Simulation summary

| Crystal | Case | Theory | Remark | a_iso(³⁵Cl) [MHz] | ³⁵Cl dipolar hyperfine constant T (A∥ = a_iso + 2T) [MHz] |
|---|---|---|---|---|---|
| 4H-silicon carbide | chlorine–hydrogen complex (Cl_C–Hᵢ), 4H polytype, charge +1, spin 1/2, on the quasi-cubic site of C, about C1 symmetry, nucleus: Cl with 4 Si at 2.21 to 2.51 Å, part of the defect, 2.51 Å from the atom with the most spin | DD-PBE0 on HSE06 geometries | the isotropic part lacks core polarization | 77.7 | 2.00 |